Relaxed structures from a DFT study of these cases:
- C on O's site with added H near the interface of amorphous Al2O3 on amorphous InGaZn4O7
- C on O's site near the interface of amorphous Al2O3 on amorphous InGaZn4O7

They can include metastable forms and reference structures, such as a clean host or a free molecule. Learned potentials proposed many of the starting structures, and made any amorphous part.

A periodic cell (Al52CGa11In11O154Zn44, charge +3, net moment 1 μB), relaxed in r2SCAN:
273
Lattice="11 0 0 0 11 0 0 0 25.5228" pbc="T T T"
O 2.174 0.272 0.039
Al 3.616 1.297 0.054
Zn 3.591 4.32 0.076
Zn 2.446 6.79 0.115
Zn 0.543 1.296 0.153
O 5.569 3.922 0.157
Al 10.642 4.583 0.303
O 8.555 7.624 0.343
Zn 5.066 8.616 0.347
Ga 6.663 0.449 0.496
In 7.34 5.694 0.517
Zn 10.573 7.879 0.502
O 7.022 9.675 0.64
O 3.188 8.744 0.752
Zn 8.643 2.276 1.37
O 2.979 5.568 1.436
O 5.955 7.143 1.362
O 3.982 1.821 1.714
O 10.431 1.508 1.829
O 7.749 3.986 1.977
O 6.902 1.353 2.107
O 10.764 4.488 2.116
O 0.785 7.623 2.22
In 7.705 8.384 2.192
In 5.684 3.135 2.268
Zn 4.455 6.466 2.373
Zn 1.315 5.738 2.509
Zn 2.384 8.839 2.555
Zn 10.807 10.846 2.785
Ga 3.062 0.891 3.059
Zn 0.351 2.735 3.133
O 9.569 9.308 3.096
O 1.712 10.598 3.074
O 4.838 4.792 3.307
O 8.036 6.663 3.298
In 9.005 4.712 3.496
O 3.816 7.87 3.616
Zn 6.338 0.562 3.779
O 2.168 2.407 3.757
Zn 10.703 7.81 3.832
O 7.006 9.575 3.766
O 4.452 10.894 3.775
O 1.935 5.477 4.406
Zn 5.197 9.007 4.447
O 5.415 2.401 4.45
Ga 8.693 10.234 4.516
O 10.242 3.332 4.694
In 3.361 3.848 4.666
O 10.327 0.233 4.786
Zn 5.703 5.686 4.792
O 9.991 6.226 4.826
Zn 2.634 7.277 5.037
O 7.549 4.816 5.17
Ga 8.098 6.669 5.217
O 0.969 8.396 5.181
O 7.676 0.53 5.358
Zn 1.04 10.383 5.383
Zn 4.465 0.807 5.562
O 6.341 7.329 5.553
In 0.347 4.875 5.732
Zn 9.561 1.715 5.901
O 2.63 0.473 6.045
O 4.678 4.593 6.081
In 6.524 3.205 6.167
O 9.074 9.124 6.319
O 5.071 9.77 6.259
O 1.89 3.727 6.665
C 8.798 8.047 6.772
O 3.034 7.792 6.888
Zn 6.679 10.864 6.93
Zn 1.676 1.774 7.005
O 5.51 1.484 7.122
O 8.267 2.476 7.177
Zn 3.246 9.858 7.206
Zn 5.808 8.206 7.252
In 0.925 7.96 7.375
O 1.03 9.957 7.438
O 10.839 1.683 7.55
O 0.28 6.042 7.484
Zn 4.672 4.953 7.944
O 6.266 4.011 8.262
O 6.88 9.543 8.372
Zn 9.761 2.945 8.55
Ga 1.973 4.007 8.527
Zn 4.294 1.329 8.631
O 5.383 6.83 8.587
Zn 0.154 0.113 8.681
Zn 3.443 7.1 8.661
Zn 7.076 2.298 8.767
O 2.652 2.288 8.91
O 3.964 10.41 8.947
Zn 10.299 5.681 9.116
O 3.209 5.187 9.21
O 8.814 4.524 9.344
Zn 7.098 5.402 9.28
O 0.448 4.033 9.518
O 2.01 7.997 9.507
In 8.456 8.713 9.522
O 9.671 10.356 9.711
O 5.8 1.416 9.984
O 8.625 2.11 10.107
O 10.313 7.316 10.149
Zn 5.689 10.279 10.065
O 1.208 0.17 10.333
O 7.543 7.025 10.363
Zn 5.616 7.355 10.505
In 2.815 9.749 10.635
Ga 8.603 0.452 10.853
Ga 1.001 7.382 10.942
In 2.242 1.858 11.023
O 7.362 10.118 11.131
Ga 8.504 3.712 11.165
O 4.684 8.866 11.201
O 6.663 4.048 11.253
Zn 3.491 5.17 11.306
Ga 5.506 2.555 11.396
Zn 0.496 4.45 11.481
Zn 10.887 10.223 11.518
O 3.813 3.276 11.586
O 3.579 0.394 11.758
O 9.668 5.021 11.842
Zn 8.96 6.936 11.821
O 1.714 5.926 11.9
O 4.976 6.207 11.983
O 1.219 8.89 11.96
O 0.738 2.702 12.206
O 9.674 0.463 12.329
O 9.432 8.667 12.591
Zn 6.476 5.339 12.823
O 8.444 2.733 12.878
Zn 4.722 7.919 13.018
Zn 7.816 9.63 13.042
O 5.732 1.625 13.067
Ga 10.176 2.07 13.217
Al 4.192 0.569 13.376
O 8.019 6.271 13.607
Zn 0.039 8.589 13.655
Zn 9.674 5.306 13.846
O 2.999 7.585 13.874
Zn 4.295 3.342 14.027
Ga 7.114 2.449 14.134
Al 2.013 6.138 14.108
O 6.372 8.365 14.065
O 3.258 1.706 14.228
Zn 1.603 2.662 14.187
O 2.677 4.473 14.181
O 0.218 6.685 14.204
O 6.165 4.091 14.316
O 4.25 10.009 14.291
O 0.238 1.241 14.409
O 10.468 3.71 14.411
O 7.216 10.683 14.564
O 1.232 9.641 14.789
Al 2.862 8.975 14.945
Al 7.568 7.348 14.988
Al 5.802 9.794 15.243
Al 0.351 10.987 15.552
O 7.811 1.911 15.752
O 9.085 7.801 15.828
O 9.694 10.412 15.93
Al 8.124 0.2 15.971
O 4.306 5.704 15.983
O 1.788 6.037 15.989
O 4.569 3.261 16.131
Al 10.744 3.765 16.132
Al 2.944 4.439 16.145
Al 5.87 4.795 16.064
Al 0.135 6.749 16.054
O 1.486 3.247 16.24
O 6.767 6.397 16.196
O 5.332 0.17 16.527
O 10.095 5.412 16.572
O 3.187 8.461 16.582
O 6.434 8.922 16.666
O 7.384 4.164 16.964
Al 9.716 8.976 16.978
O 0.896 0.514 17.055
Al 4.819 1.793 17.087
O 0.329 8.227 17.058
O 9.834 2.852 17.257
Al 3.494 6.495 17.408
Al 1.599 1.98 17.528
Al 7.938 2.531 17.542
Al 8.553 5.35 17.549
O 7.731 0.059 17.718
Al 6.41 7.464 17.778
Al 1.92 8.676 17.827
O 3.272 1.528 17.92
O 3.044 4.731 17.919
Al 6.082 10.263 17.967
O 6.14 2.346 18.19
O 5.014 6.547 18.415
O 7.771 6.596 18.54
O 2.401 7.206 18.613
O 9.449 9.439 18.671
O 1.074 2.928 18.917
O 2.207 10.046 18.853
O 5.948 8.821 19.04
O 8.757 1.913 19.125
Al 10.181 3.063 19.123
O 9.166 4.574 19.097
O 5.08 0.135 19.317
Al 8.927 0.15 19.258
Al 3.318 0.356 19.258
Al 2.483 4.172 19.467
Al 5.713 3.092 19.717
O 6.432 4.688 20.049
O 3.904 3.086 20.089
O 1.115 5.274 20.066
Al 8.162 5.62 20.142
Al 5.173 5.931 20.067
Al 9.973 8.513 20.072
O 0.701 8.404 20.152
O 10.662 0.239 20.275
Al 1.989 6.951 20.319
Al 1.173 10.134 20.427
O 9.296 7.003 20.461
Al 5.008 8.651 20.542
O 3.553 5.573 20.63
O 7.743 10.789 20.57
O 2.435 0.425 20.808
Al 6.093 0.336 20.856
O 10.522 3.011 20.967
O 3.278 8.337 20.96
O 5.87 2.057 21.144
O 5.835 7.171 21.175
Al 0.559 4.351 21.433
Al 10.736 1.405 21.689
O 9.495 9.168 21.675
O 5.281 9.974 21.656
Al 4.209 2.598 21.827
O 8.365 5.519 22.004
O 2.164 3.75 22.077
O 1.802 6.615 22.134
Al 9.008 7.273 22.192
Al 8.377 10.454 22.255
O 0.94 10.044 22.382
Al 3.264 5.332 22.496
Al 2.341 0.296 22.598
O 9.235 1.082 22.552
Al 2.933 8.079 22.719
O 3.946 1.134 22.803
O 4.665 4.051 22.789
O 6.821 0.307 23.003
O 1.055 1.589 22.981
O 10.78 4.802 22.983
Al 5.94 7.229 23.053
O 7.636 7.86 23.081
O 4.172 6.846 23.16
Al 8.945 4.55 23.308
O 10.396 7.473 23.301
O 7.539 3.348 23.374
Al 10.592 9.288 23.395
Al 5.065 10.55 23.385
Al 7.889 1.635 23.541
O 3.249 9.829 23.504
Al 0.77 6.353 23.644
Al 1.641 3.241 23.793
Al 6.008 4.162 23.914
O 8.934 9.896 23.943
O 2.3 5.098 24.121
O 6.454 5.833 24.114
O 5.768 8.862 24.102
O 1.885 7.87 24.19
Al 7.717 8.806 24.623
O 3.011 2.703 24.797
Al 2.098 9.533 25.018
O 5.053 0.369 25.107
O 0.381 3.15 25.124
O 9.031 4.744 25.093
O 0.273 9.522 25.127
O 8.014 1.445 25.268
O 0.365 6.139 25.454

A periodic cell (Al52CGa11In11O154Zn44, charge +1, net moment 1 μB), relaxed in r2SCAN:
273
Lattice="11 0 0 0 11 0 0 0 25.5228" pbc="T T T"
Al 3.622 1.334 0.019
Zn 3.56 4.41 0.036
O 5.57 3.966 0.148
Zn 0.545 1.309 0.188
Al 10.642 4.571 0.316
O 8.533 7.621 0.341
Zn 2.237 6.953 0.378
Zn 5.056 8.612 0.363
Ga 6.657 0.462 0.511
In 7.332 5.684 0.515
Zn 10.524 7.885 0.475
O 7.017 9.687 0.633
O 3.189 8.821 0.781
Zn 8.621 2.312 1.392
O 2.966 5.581 1.446
O 5.967 7.143 1.382
O 3.978 1.846 1.679
O 10.404 1.527 1.809
O 7.757 4.045 2.008
O 6.88 1.394 2.099
O 10.77 4.474 2.117
O 0.848 7.589 2.13
In 7.682 8.396 2.214
In 5.67 3.178 2.265
Zn 4.436 6.489 2.394
Zn 1.316 5.67 2.6
Zn 2.37 8.912 2.621
Zn 10.757 10.857 2.793
O 1.684 10.69 2.902
Ga 3.05 0.939 3.038
O 9.533 9.332 3.045
Zn 0.338 2.706 3.143
O 4.896 4.853 3.316
O 8.189 6.791 3.431
In 9.012 4.758 3.561
O 3.8 7.907 3.607
O 2.175 2.446 3.745
Zn 10.611 7.763 3.693
O 6.949 9.626 3.722
Zn 6.288 0.607 3.787
O 4.404 10.935 3.787
O 5.395 2.471 4.405
O 2.029 5.43 4.422
Zn 5.232 8.962 4.488
Ga 8.645 10.176 4.574
O 10.293 0.244 4.748
O 10.22 3.263 4.691
In 3.458 3.809 4.692
O 10.201 6.12 4.747
Zn 5.779 5.728 4.812
O 0.935 8.461 4.949
Zn 2.606 7.272 5.001
O 7.61 4.888 5.243
O 7.633 0.593 5.295
Ga 8.199 6.773 5.389
Zn 0.932 10.399 5.433
Zn 4.391 0.654 5.627
O 6.336 7.388 5.55
In 0.425 4.734 5.713
Zn 9.51 1.681 5.887
O 2.54 0.382 6.086
O 4.745 4.62 6.1
In 6.527 3.211 6.16
O 8.888 9.313 6.259
O 4.993 9.761 6.273
O 1.973 3.615 6.644
C 9.026 8.07 6.728
O 2.739 7.765 6.849
Zn 6.708 10.88 6.904
In 0.474 7.862 6.999
O 5.47 1.493 7.063
Zn 1.664 1.7 7.096
O 8.237 2.439 7.186
Zn 5.814 8.267 7.268
Zn 3.067 9.735 7.285
O 0.905 9.812 7.433
O 0.434 5.841 7.507
O 10.805 1.604 7.563
Zn 4.748 5.035 7.959
O 6.324 4.057 8.277
O 6.857 9.63 8.411
Ga 2.003 3.994 8.497
O 5.257 6.921 8.542
Zn 3.259 7.045 8.524
Zn 4.289 1.267 8.593
Zn 9.762 2.871 8.559
Zn 0.071 10.988 8.682
Zn 7.069 2.308 8.786
O 2.663 2.254 8.897
O 3.937 10.376 8.935
In 8.631 8.514 8.957
O 3.235 5.155 9.202
Zn 10.431 5.595 9.153
O 8.899 4.47 9.345
Zn 7.213 5.401 9.276
O 0.541 3.936 9.592
O 2.193 7.96 9.74
O 9.584 10.21 9.74
O 5.75 1.452 9.942
Zn 5.745 10.262 10.05
O 8.631 2.055 10.106
O 7.591 7.076 10.213
O 10.428 7.196 10.221
O 1.193 0.114 10.291
Zn 5.635 7.404 10.417
In 2.854 9.736 10.675
Ga 8.583 0.381 10.865
In 2.193 1.838 10.967
Ga 1.083 7.353 11.038
Ga 8.529 3.653 11.168
O 4.751 8.893 11.238
O 6.692 4.005 11.263
Zn 3.532 5.165 11.262
Ga 5.489 2.539 11.386
O 7.171 10.399 11.367
Zn 0.509 4.438 11.53
Zn 10.853 10.117 11.453
O 3.8 3.266 11.605
Zn 8.974 7 11.704
O 3.521 0.414 11.796
O 9.663 4.992 11.836
O 5.025 6.213 11.915
O 1.762 5.877 12.023
O 1.202 8.88 12.051
O 9.765 0.462 12.269
O 0.776 2.683 12.252
O 9.392 8.668 12.633
Zn 6.499 5.331 12.787
O 8.459 2.686 12.894
Zn 4.742 7.903 12.982
Zn 7.753 9.62 13.037
O 5.69 1.664 13.101
Ga 10.197 2.033 13.201
Al 4.169 0.574 13.398
O 8.02 6.287 13.573
Zn 0.001 8.61 13.685
Zn 9.679 5.336 13.804
O 3.03 7.574 13.877
Zn 4.308 3.32 14
Al 2.026 6.122 14.048
Ga 7.118 2.445 14.134
O 6.352 8.355 14.094
Zn 1.618 2.655 14.189
O 2.71 4.461 14.215
O 0.231 6.694 14.221
O 3.26 1.686 14.314
O 6.19 4.103 14.314
O 4.241 10.014 14.307
O 10.476 3.746 14.396
O 0.207 1.279 14.483
O 7.208 10.673 14.605
O 1.232 9.644 14.83
Al 2.864 8.965 14.936
Al 7.577 7.342 14.963
Al 5.79 9.787 15.251
Al 0.359 10.996 15.584
O 7.805 1.908 15.769
O 9.063 7.824 15.833
Al 8.125 0.197 15.987
Al 5.888 4.796 16.049
O 4.338 5.716 15.992
O 1.829 6.046 15.988
O 9.703 10.423 15.965
O 4.595 3.273 16.137
Al 10.746 3.774 16.111
Al 2.967 4.447 16.134
Al 0.181 6.736 16.057
O 1.488 3.264 16.249
O 6.816 6.39 16.207
O 5.321 0.173 16.547
O 10.11 5.427 16.584
O 3.189 8.458 16.584
O 6.385 8.917 16.688
O 7.389 4.168 16.972
Al 9.72 8.969 16.982
O 0.901 0.524 17.091
Al 4.824 1.802 17.083
O 0.33 8.215 17.071
O 9.843 2.866 17.251
Al 3.494 6.507 17.392
Al 1.606 2.001 17.53
Al 7.946 2.544 17.537
Al 8.547 5.377 17.531
O 7.726 0.036 17.732
Al 6.413 7.468 17.781
Al 1.925 8.68 17.825
O 3.278 1.542 17.927
O 3.056 4.738 17.917
Al 6.07 10.26 17.973
O 6.149 2.343 18.197
O 5.014 6.563 18.418
O 7.773 6.607 18.554
O 2.407 7.213 18.617
O 9.46 9.436 18.679
O 1.081 2.943 18.925
O 2.217 10.045 18.86
O 8.768 1.91 19.111
Al 10.185 3.075 19.108
O 9.165 4.583 19.087
O 5.967 8.827 19.062
O 5.077 0.133 19.33
Al 8.926 0.147 19.252
Al 3.319 0.364 19.259
Al 2.494 4.189 19.468
Al 5.719 3.093 19.718
O 6.437 4.689 20.048
O 3.913 3.092 20.083
O 1.12 5.291 20.068
Al 8.171 5.627 20.139
Al 5.18 5.935 20.061
Al 9.986 8.518 20.081
O 0.713 8.412 20.164
O 10.669 0.241 20.28
Al 2.003 6.965 20.324
Al 1.183 10.141 20.435
O 9.311 7.006 20.468
O 3.558 5.578 20.622
Al 5.018 8.651 20.551
O 7.753 10.798 20.578
O 2.444 0.427 20.814
Al 6.097 0.337 20.861
O 10.513 3.019 20.953
O 3.292 8.338 20.971
O 5.87 2.057 21.146
O 5.851 7.168 21.171
Al 0.562 4.348 21.421
Al 10.735 1.417 21.683
O 9.508 9.175 21.682
O 5.298 9.971 21.666
Al 4.199 2.604 21.823
O 2.179 3.744 22.042
O 8.376 5.521 22.004
O 1.816 6.634 22.136
Al 9.025 7.271 22.2
Al 8.385 10.456 22.262
O 0.946 10.053 22.393
Al 3.268 5.333 22.489
Al 2.339 0.306 22.613
O 9.24 1.087 22.557
Al 2.955 8.065 22.743
O 3.948 1.138 22.802
O 4.673 4.058 22.775
O 6.83 0.306 23.008
O 1.057 1.612 22.952
O 10.787 4.794 22.971
Al 5.954 7.226 23.047
O 4.195 6.828 23.143
O 7.646 7.875 23.072
Al 8.956 4.547 23.308
O 10.423 7.471 23.299
O 7.54 3.348 23.362
Al 10.601 9.288 23.397
Al 5.07 10.546 23.392
O 3.265 9.818 23.492
Al 7.893 1.637 23.552
Al 0.815 6.346 23.664
Al 1.643 3.258 23.781
Al 6.011 4.17 23.907
O 8.941 9.895 23.95
O 2.272 5.087 24.084
O 6.482 5.836 24.094
O 5.768 8.85 24.11
O 1.926 7.849 24.231
Al 7.707 8.813 24.628
O 3.041 2.751 24.767
Al 2.11 9.552 25.007
O 5.057 0.383 25.096
O 0.394 3.154 25.118
O 9.032 4.724 25.092
O 0.283 9.512 25.12
O 8.008 1.462 25.276
O 2.171 0.318 25.434
O 0.332 6.134 25.44

A periodic cell (Al52CGa11In11O154Zn44, charge +2), relaxed in r2SCAN:
273
Lattice="11 0 0 0 11 0 0 0 25.5228" pbc="T T T"
O 2.14 0.288 0.046
Al 3.575 1.315 0.053
O 5.491 3.855 0.126
Zn 3.545 4.326 0.079
Zn 2.448 6.814 0.092
Zn 0.501 1.287 0.194
O 8.564 7.761 0.237
Al 10.626 4.585 0.313
Ga 6.626 0.471 0.442
Zn 5.021 8.675 0.355
Zn 10.528 7.9 0.514
In 7.461 5.826 0.63
O 6.998 9.719 0.627
O 3.123 8.767 0.78
Zn 8.64 2.208 1.428
O 2.938 5.597 1.425
O 5.898 7.247 1.365
O 3.931 1.824 1.715
O 10.421 1.464 1.879
O 6.802 1.304 2.091
O 7.751 3.81 2.068
O 10.775 4.459 2.117
In 5.677 3.122 2.159
In 7.711 8.409 2.18
Zn 4.424 6.516 2.338
O 0.65 7.644 2.254
Zn 1.259 5.785 2.471
O 8.237 6.433 2.563
Zn 2.251 8.811 2.591
Zn 10.707 10.836 2.919
Ga 2.988 0.927 3.066
Zn 0.352 2.763 3.121
O 4.87 4.793 3.147
O 1.66 10.611 3.127
O 9.468 9.31 3.19
In 8.999 4.766 3.49
Zn 6.37 0.332 3.647
O 3.72 7.863 3.614
O 4.432 -0.001 3.805
O 2.154 2.452 3.772
O 6.86 9.403 3.791
Zn 10.586 7.772 3.914
O 1.869 5.469 4.34
Zn 4.977 9.108 4.363
In 3.385 3.952 4.637
Zn 5.875 5.439 4.634
O 5.179 2.656 4.66
O 10.251 3.325 4.723
Ga 8.641 10.053 4.776
O 10.285 0.142 4.924
O 9.861 6.167 4.985
O 7.538 0.562 5.245
O 7.533 4.741 5.159
Zn 2.791 7.095 5.16
O 0.957 8.336 5.161
Zn 1.065 10.326 5.394
Zn 4.427 0.973 5.536
In 0.414 4.827 5.724
O 4.374 5.479 5.822
Zn 9.737 1.705 5.949
O 2.662 0.442 6.033
In 6.738 2.915 6.095
O 7.622 7.797 6.143
O 5.113 9.624 6.229
C 8.58 8.656 6.268
Ga 8.534 5.913 6.398
O 2.041 3.707 6.633
O 2.974 7.846 6.932
Zn 6.658 10.848 6.891
Zn 1.787 1.758 7.043
O 5.515 1.421 7.119
O 8.376 2.336 7.235
Zn 3.255 9.844 7.207
In 0.831 7.971 7.306
O 9.372 8.578 7.267
Zn 5.839 8.328 7.404
O 0.456 5.967 7.495
O 1.1 9.957 7.456
O 10.956 1.7 7.597
Zn 4.768 5.081 7.672
O 6.31 4.034 7.955
O 6.925 9.678 8.43
Ga 2.061 4.031 8.505
O 5.444 6.849 8.5
Zn 7.47 5.568 8.626
Zn 3.447 7.074 8.626
Zn 0.207 0.081 8.691
Zn 4.335 1.315 8.654
Zn 9.861 2.872 8.656
Zn 7.108 2.444 8.84
O 2.703 2.291 8.918
O 4.018 10.399 8.935
O 3.364 5.158 9.134
Zn 10.331 5.631 9.063
O 8.847 4.43 9.396
In 8.553 8.749 9.44
O 0.539 4.035 9.521
O 2.086 7.984 9.56
O 9.735 10.376 9.768
O 5.83 1.459 9.975
O 8.646 2.087 10.149
O 10.385 7.272 10.105
Zn 5.746 10.285 10.08
O 7.647 7.027 10.178
O 1.278 0.155 10.339
Zn 5.733 7.264 10.449
In 2.882 9.716 10.625
Ga 8.632 0.442 10.906
Ga 1.045 7.367 10.946
In 2.277 1.849 11.028
O 4.764 8.807 11.143
Ga 8.484 3.726 11.182
Zn 3.548 5.158 11.231
O 7.378 10.146 11.186
O 6.655 3.981 11.312
Ga 5.506 2.522 11.431
Zn 0.519 4.447 11.483
Zn 10.951 10.237 11.526
O 3.818 3.267 11.615
Zn 8.977 6.924 11.724
O 3.64 0.376 11.751
O 9.689 5.022 11.841
O 1.764 5.905 11.912
O 5.016 6.196 11.943
O 1.241 8.876 11.975
O 0.758 2.692 12.206
O 9.73 0.449 12.366
O 9.431 8.622 12.579
Zn 6.488 5.311 12.809
O 8.468 2.724 12.901
Zn 4.744 7.907 12.963
O 5.743 1.605 13.105
Zn 7.825 9.594 13.051
Ga 10.2 2.074 13.226
Al 4.206 0.556 13.387
O 8.017 6.264 13.584
Zn 0.038 8.585 13.639
Zn 9.688 5.332 13.825
O 3.033 7.576 13.863
Zn 4.304 3.33 14.022
Ga 7.129 2.452 14.141
Al 2.037 6.131 14.075
O 6.366 8.352 14.068
O 3.255 1.695 14.217
Zn 1.615 2.676 14.187
O 2.697 4.468 14.195
O 0.243 6.686 14.203
O 6.173 4.087 14.327
O 4.255 10.002 14.295
O 10.492 3.741 14.404
O 0.245 1.273 14.451
O 7.232 10.656 14.58
O 1.238 9.64 14.783
Al 2.87 8.964 14.932
Al 7.57 7.332 14.968
Al 5.805 9.781 15.243
Al 0.365 10.988 15.557
O 7.813 1.905 15.763
O 9.069 7.818 15.814
O 9.707 10.421 15.941
Al 8.131 0.195 15.977
O 4.323 5.705 15.994
O 1.817 6.041 15.985
Al 0.17 6.743 16.049
O 4.569 3.259 16.133
Al 10.754 3.78 16.125
Al 2.958 4.441 16.146
Al 5.88 4.795 16.062
O 1.493 3.258 16.245
O 6.788 6.393 16.202
O 5.331 0.174 16.527
O 10.106 5.429 16.578
O 3.183 8.459 16.577
O 6.396 8.916 16.681
O 7.39 4.169 16.963
Al 9.717 8.971 16.969
O 0.912 0.513 17.061
Al 4.822 1.794 17.091
O 0.331 8.225 17.05
O 9.842 2.869 17.25
Al 3.493 6.498 17.407
Al 1.6 1.989 17.527
Al 7.944 2.542 17.538
Al 8.55 5.369 17.543
O 7.725 0.042 17.719
Al 6.404 7.467 17.786
Al 1.92 8.678 17.822
O 3.272 1.539 17.925
O 3.047 4.735 17.924
Al 6.071 10.261 17.969
O 6.142 2.356 18.192
O 5.009 6.554 18.425
O 7.769 6.607 18.547
O 2.399 7.211 18.613
O 9.449 9.434 18.664
O 1.074 2.937 18.915
O 2.207 10.045 18.851
O 8.762 1.914 19.107
Al 10.181 3.076 19.113
O 9.155 4.581 19.093
O 5.946 8.827 19.058
Al 8.921 0.15 19.247
O 5.072 0.148 19.31
Al 3.31 0.36 19.255
Al 2.476 4.183 19.472
Al 5.707 3.106 19.714
O 6.425 4.7 20.048
O 3.902 3.106 20.099
O 1.105 5.288 20.06
Al 8.155 5.625 20.146
Al 5.162 5.94 20.08
O 0.696 8.41 20.145
Al 9.968 8.509 20.066
O 10.649 0.253 20.262
Al 1.985 6.96 20.321
Al 1.158 10.143 20.421
O 9.301 6.997 20.466
O 3.538 5.587 20.637
Al 5.003 8.655 20.557
O 7.726 10.809 20.556
O 2.418 0.433 20.797
Al 6.078 0.353 20.851
O 10.515 3.034 20.951
O 3.269 8.345 20.966
O 5.87 2.075 21.142
O 5.813 7.173 21.197
Al 0.542 4.376 21.433
O 5.261 9.996 21.65
Al 10.717 1.428 21.672
O 9.475 9.184 21.651
Al 4.22 2.628 21.84
O 8.329 5.549 22.019
O 2.145 3.772 22.079
O 1.784 6.626 22.136
Al 8.978 7.303 22.189
Al 8.367 10.485 22.234
O 0.919 10.059 22.367
O 9.207 1.125 22.522
Al 3.246 5.344 22.508
Al 2.318 0.315 22.585
Al 2.915 8.094 22.724
O 3.927 1.154 22.784
O 4.669 4.087 22.801
O 6.801 0.334 23.002
O 1.032 1.604 22.956
O 10.753 4.817 22.983
Al 5.925 7.242 23.092
O 7.6 7.918 23.052
O 4.153 6.858 23.182
Al 8.914 4.589 23.334
O 10.375 7.493 23.287
O 7.522 3.38 23.387
Al 10.574 9.308 23.39
Al 5.035 10.57 23.375
Al 7.875 1.665 23.54
O 3.219 9.852 23.501
Al 0.742 6.37 23.649
Al 1.599 3.244 23.788
O 8.925 9.951 23.906
Al 6.004 4.21 23.96
O 2.271 5.112 24.123
O 5.73 8.896 24.1
O 6.464 5.877 24.203
O 1.859 7.891 24.184
Al 7.696 8.874 24.596
O 2.965 2.709 24.785
Al 2.063 9.553 25.025
O 5.005 0.389 25.088
O 0.34 3.139 25.122
O 9.019 4.769 25.114
O 0.246 9.545 25.113
O 8.002 1.467 25.27
O 0.343 6.151 25.459
